Calculated properties

crystal	space group	system	functional	hole mass (harmonic mean over directions) [m_e]	energy relative to the unstrained cell [meV/atom]	uniaxial stress, positive in tension [GPa]
Tl2As2SnS6	P-3	+1.5% uniaxial strain along [0001], other dimensions held	PBE	1.333	0.280	0.279